Calculated properties

AgSbS2 (001) surface [P2/c, no. 13], 10.8 Å film; HSEsol; electron affinity χ: 3.90 eV
AlSnO3 [P-31m], Ge substituting for Al, 1 in 6; PET-OMat-S+D3(BJ) (machine-learned potential); ΔE_sub: 3.34 eV
Nb2WTiO8 [Cmmm], (100) surface, 10.2 Å film; DFT (r2SCAN); work function Φ: 3.97 eV
SrTa2O6 [P-31m, no. 162]; DFT-PBEsol; E_f: -3.06 eV per atom
PtPdSe3S [Cm, no. 8]; r2SCAN+D3(BJ); mean separation ⟨d⟩ between sulfur and its 3 closest neighbors: 2.408 Å; mean separation ⟨d⟩ between selenium and its 3 closest neighbors: 2.498 Å
In4Ga4As3Sb5 [Cm, no. 8]; DFT (LDA); E_f: -0.15 eV per atom
TbPtP [P-6m2, no. 187]; vdW-DF2; theoretical band-gap energy: 0.00 eV
ilmenite-type CaSnO3, Gd replacing Ca, 12.5% Gd; DFT-PBEsol; cell parameter a: 5.546 Å; unit cell dimension c: 15.18 Å; average bond length at the dopant site (6 nearest neighbors): 2.329 Å; relative change in volume per atom: 1.206 %
Sc4Ge2O (100) surface [I4/mmm, no. 139], 10.3 Å film; r2SCAN+rVV10; work function Φ: 3.35 eV
Pb5Ge3O11 [P3, no. 143], Sb replacing Pb (site 7 of 9), 1 in 15; DFT (LDA) (remark: doubtful); net spin magnetic moment per cell: 0.328 μ_B; maximum local spin moment: 0.035 μ_B
MnFe3 [P63/mmc], (0001) surface, 3.9 Å film; MEAM (force field); surface energy: 1.90 J m⁻²
GaIn4BP6 [Cm, no. 8]; DFT (r2SCAN); average volume per atom: 22.1 Å³/atom
LuSBr [Pmmn], neutral Br-on-S antisite, 24-atom cell; HSE06+D3(BJ); theoretical max. energy gap near EF: 3.618 eV; theoretical energy separation between the highest filled and lowest empty states: 0.000 eV
HfPt3Pd4 (010) surface [Immm, no. 71], 6.0 Å film; TM; density of states within about 0.2 eV of the Fermi energy: 0.990 states/eV per atom
HfFeIrGa (110) surface [F-43m, no. 216], 6.5 Å film; HSE03 (remark: doubtful: this k-mesh is coarse for a metal); work function Φ: 4.44 eV
LaPtNi2Pd2 [Cmmm, no. 65]; SG4; average volume per atom: 16.3 Å³/atom
Sr2Cu2ZnO2S2 [I4/mmm, no. 139]; SevenNet-0 (machine-learned potential); E_f: -1.46 eV per atom
CuInTe2 [I-42d], W substituting for In, 25% W; PBEsol+SOC (remark: doubtful: the moment doesn't fit the electron count, so bands are partly filled on this k-mesh); theoretical energy separation between the highest filled and lowest empty states: 0.000 eV
SbI3Cl8 [P-1, no. 2], Se replacing I (next to 2 I), 16.7% Se; r2SCAN+D3(BJ); net spin magnetic moment per cell: 1 μ_B; maximum local spin moment: 0.206 μ_B
BaNiSn (001) surface [P2_13, no. 198], 3.4 Å film; optB86b-vdW (remark: doubtful: it includes the strain energy of another functional's geometry); surface energy: 0.89 J m⁻²
Ti4Mo3 (100) surface [C2/m, no. 12], 9.5 Å film; DFT (LDA) (remark: doubtful: it includes the strain energy of another functional's geometry); surface energy: 2.85 J m⁻²
HfPdZn2 (110) surface [F-43m, no. 216], 8.9 Å film; DFT (r2SCAN); density of states within about 0.2 eV of the Fermi energy: 0.605 states/eV per atom
Pb2RuBiO6 (001) surface [P2_1/c, no. 14], 4.2 Å film; DFT (r2SCAN) (remark: not the ground state); electron affinity χ: 4.36 eV
Zr6Ga2Al [P-62m], (10-10) surface, 6.5 Å film; hybrid DFT (HSE06); density of states within about 0.2 eV of the Fermi energy: 1.338 states/eV per atom